First-principles data

| compound | system | theory | remark | result |
|---|---|---|---|---|
| pristine Cu(111) | reaction [C12H28NSi]* + Hf(NMe2)4 → NMe2* + [C12H28NSi]Hf(NMe2)3* (Hf(NMe2)4 = tetrakis(dimethylamido)hafnium) at a full inhibitor layer of (dimethylamino)dimethyl(octyl)silane (bound by SiMe2(nOct)(NMe2) → SiC12H28N* + ½ H2; 1.3 per nm²), cell footprint 1.48 nm², gas pressure set to 10 Pa | transition-state theory on rev-vdW-DF2//r²SCAN+rVV10 | not checked against measurements; an unconfirmed saddle; the product can fall back, so it assumes a further step that takes 1 s; with estimated vibrations | lg(r_net / s⁻¹) per site, competing pathways excluded, T = 150 °C -25.8; lg(r_net / s⁻¹) per site, competing pathways excluded, T = 250 °C -24.4; lg(r_net / s⁻¹) per site, competing pathways excluded, T = 350 °C -23.5 |
| hydroxylated monoclinic ZrO2(-111), with 4.5 bridging OH per nm² | reaction C4H9S* + H* → BuSH at a full inhibitor layer of butanethiol (bound by BuSH + OH* → C4H9S* + H2O; 3.0 per nm²), 1.33 nm² cell | transition-state theory on r²SCAN+rVV10 | this method missed its lab check on layers' densities and losses; the loss may only thin the layer | lg(r_net / s⁻¹) per site, competing pathways excluded, T = 150 °C -3.4; lg(r_net / s⁻¹) per site, competing pathways excluded, T = 250 °C 0.8; lg(r_net / s⁻¹) per site, competing pathways excluded, T = 350 °C 3.7; lg(r_net / s⁻¹) per site, competing pathways excluded, T = 450 °C 5.7 |